orthorhombic Cs2PtI2Br2 in Pmm2
functional: PBEsol
remark: without LO-TO splitting
maximum zone-center phonon frequency (no LO-TO splitting): 211 cm⁻¹

rhombohedral Ta3MoO6 in R3, in the V3MoO6 lattice
functional: LDA+U
calculated energy band gap: 0.00 eV

β-MoNi4, -3% biaxial strain parallel to (001)
functional: r2SCAN
softest optical mode frequency at q = 0 (negative if unstable): 210.1 cm⁻¹

rhombohedral VMo6 in R-3m
functional: PBEsol
second-order elastic constant C33: 407.2 GPa
second-order elastic constant C44: 142.7 GPa
VRH Poisson's ratio: 0.302
polycrystalline P-wave velocity: 6.627 km/s
transverse sound velocity v_t of the polycrystalline aggregate: 3.530 km/s
Debye characteristic temperature from elastic data: 476.4 K